Simulation summary

Formula; Space group; System; Theory; Remark; Surface energy [J/m2]
Hf3AlO(131) slab; Cmcm; -; DFT (PBEsol); -; 1.98
Sr2PdGa3(20-21) slab; P6/mmm; -; r2SCAN meta-GGA; -; 0.71
SrSc2F8(111) slab; C2/m; -; r2SCAN meta-GGA; -; 0.59
MgCr2Se4(311) slab; Fd-3m; -; r2SCAN meta-GGA; -; 0.79
NbCrGe(11-22) slab; P-62m; -; r2SCAN+rVV10; -; 2.40
Cu2MgIn2S5(221) slab; C2; -; r2SCAN meta-GGA; -; 0.59
LiNd2S3(131) slab; C2/m; -; r2SCAN meta-GGA; -; 0.54
CsPd2O3(0001) slab; R-3m; -; r2SCAN meta-GGA; -; 0.25
CuSn2Sb3(13-1) slab; Cc; -; r2SCAN+rVV10; -; 0.62
TaCrB4(0001) slab; P6/mmm; -; r2SCAN meta-GGA; -; 2.45
orthorhombic barium chloride(010) slab; Pnma; -; r2SCAN+rVV10; -; 0.45
Hf2Te3(10-11) slab; R-3; -; r2SCAN+rVV10; -; 0.77
Y3ScO6(21-34) slab; R-3; -; r2SCAN+rVV10; -; 1.53
BaLaGaO4(011) slab; P212121; -; r2SCAN meta-GGA; -; 1.01
Ca2LaIr(041) slab; Cmcm; -; r2SCAN+rVV10; -; 0.66
Ta2Fe3Ga(0001) slab; P63/mmc; -; r2SCAN meta-GGA; -; 2.69
SrCaTl(100) slab; Pnma; -; r2SCAN meta-GGA; -; 0.57
stannite Cu2BeSnS4(110) slab; -; -; r2SCAN+rVV10; may be polar; 0.71
Dy2Fe14Al3(01-11) slab; R-3m; -; r2SCAN meta-GGA; -; 1.90
TbMn2Ge2(103) slab; I4/mmm; -; r2SCAN meta-GGA; -; 1.04
Sr(SH)I; P63mc; (10-11) surface; r2SCAN+rVV10; -; 0.39
La2GeTe4(001) slab; I-42d; -; r2SCAN+rVV10; perhaps lowered by a distortion; 0.47
Ti2CuGe4(171) slab; Cmcm; -; r2SCAN meta-GGA; -; 1.30
BeSiSb2(110) slab; I-42d; -; r2SCAN meta-GGA; -; 0.82
ThMg(102) slab; P4/nmm; -; r2SCAN meta-GGA; -; 0.97
Ge2As2Te5(0001) slab; P-3m1; -; r2SCAN+D4; -; 0.13
Ca9Pb3O2(10-10) slab; P-3m1; -; r2SCAN meta-GGA; -; 0.80
Ag2Ga2SeS3(11-1) slab; C2; -; r2SCAN meta-GGA; -; 0.43
CaCdSn(20-21) slab; P-62m; -; r2SCAN meta-GGA; -; 0.76
Pr4Mg5Ge6(043) slab; Cmc21; -; r2SCAN meta-GGA; -; 1.07
Bi14MoO24(1-11) slab; P1; -; r2SCAN meta-GGA; -; 0.25
Ti4V3Mn5(001) slab; Amm2; -; r2SCAN meta-GGA; -; 2.31